PBEsol+DMFT gives monoclinic RhNiPt₃ (Cm) a theoretical electronic band gap of 0.00 eV.

HSE12s gives the (101) surface plane of tetragonal LaRhAsF (P4/nmm) (3.6 Å film) a theoretical electronic band gap of 0.32 eV.

HSE06 predicts that tetragonal NbAu (P4/mmm) has a theoretical electronic band gap of 0.00 eV.

HSE06 gives tetragonal GeSi₃ (P-4m2) a theoretical electronic band gap of 1.03 eV.

HSE06 predicts that a (110) thin film of HfAu₂Zn (about 9 Å thick, with Mn for the outermost Hf) has a theoretical electronic band gap of 0.00 eV.

HSE06 predicts that the (010) surface plane of monoclinic Y₆CuSe₃S₂ (C2/m) (5.9 Å film) has a theoretical electronic band gap of 0.00 eV.

HSEsol gives Mo6Ni7 (R-3m) a theoretical electronic band gap of 0.00 eV.

HSE12s predicts that the (110) surface of Fe3AlSi2 (P4/mmm) (3.9 Å film) has a theoretical electronic band gap of 0.00 eV.

HSE06 gives the (110) surface plane of tetragonal VPdAu (I4mm) (13.6 Å film) a theoretical electronic band gap of 0.00 eV.

HISS gives tetragonal Sc₅SbTe₄ (I4/m) a theoretical electronic band gap of 0.00 eV.

HSE06 gives Ba4ZnCdAs2Sb2 (Cm) a theoretical electronic band gap of 0.76 eV.

HSEsol+SOC gives the (001) surface plane of orthorhombic WPt₃ (Pmmn) (9.7 Å film) a theoretical electronic band gap of 0.00 eV.

HSE06 gives the (010) surface plane of monoclinic LaSbP₂ (Cm) (7.9 Å film) (remark: doubtful: the cells may differ in a second way, such as a distortion that only some of them made, so their differences needn't come from the stated change) a theoretical electronic band gap of 0.36 eV.

r2SCAN+SOC gives the (0001) surface plane of trigonal Pt₂Au (P-3m1) (7.0 Å film) a theoretical electronic band gap of 0.00 eV.

HSE06+D3(BJ) gives monoclinic CuAgCl₈ (C2) a theoretical electronic band gap of 0.00 eV.

HISS predicts that tetragonal BaRh₂Zn₂ (I4/mmm) has a theoretical electronic band gap of 0.00 eV.

PBEsol gives monoclinic Pb₃SnS₂Se₂ (C2/m) a theoretical electronic band gap of 0.00 eV.

PBEsol predicts that monoclinic Ba₂SrIn₂As₄ (C2/m) (remark: doubtful: the gap is so narrow that the bands may be crossed or inverted) has a theoretical electronic band gap of 0.03 eV.

HSE06 gives triclinic NbTa₄Mo (P-1) a theoretical electronic band gap of 0.00 eV.

HSE06 gives cubic Ti₆TlSnC₂ (Fm-3m) a theoretical electronic band gap of 0.00 eV.

r2SCAN predicts that the (11-20) surface plane of rhombohedral KTaO₃ (R-3) (10.9 Å film) has a theoretical electronic band gap of 4.96 eV. In experiments on bulk KTaO3 (Pm-3m), the band gap is 3.4 eV.

HSE06 gives the (100) surface plane of monoclinic Ga₈Al₃ (C2/m) (12.8 Å film) a theoretical electronic band gap of 0.00 eV.

HSE06 gives tetragonal La₂Ni₂Ag (P4/mbm) a theoretical electronic band gap of 0.00 eV.

HSE06 predicts that the (110) surface plane of tetragonal MoRu₂Si (P4/mmm) (8.1 Å film) has a theoretical electronic band gap of 0.00 eV.